{"formula": "(0001)-oriented β-Si3N4 covered by OH and NH species at respective areal densities of 6.0 and 6.0 per nm²", "case": "etch step (*N)2(*NH)Si(OH) + HF(g) + NH3(g) → (*N)2(*NH)SiF + H2O(g) + NH3(g) (HF replacing OH, with NH3 as the proton's relay), 1.50 nm² supercell", "xc": "r2SCAN+rVV10", "remark": "a proton is already shared or passed in the adsorbed state; the saddle covers only a later part of the step; the surface is metastable, as it has a lower form", "zero-point correction to the activation barrier (from the adsorbed state) [eV]": -0.01}
{"formula": "Co(CH2CHCH2)(CO)3(a) → Co(CO)3(a) + CH2CHCH2(a), CoSi2(110), Co/Si termination", "xc": "harmonic transition-state theory on optB88-vdW//rev-vdW-DF2", "remark": "the same calculation in rev-vdW-DF2 missed its lab check on barriers; the path may rise further; only an estimate, as no saddle converged; further bonds break past the saddle", "log10 of the backward rate constant in s⁻¹ (300 °C, per site at unit coverages)": -8.0, "log10 of the reaction probability per collision from the gas (300 °C)": -0.4}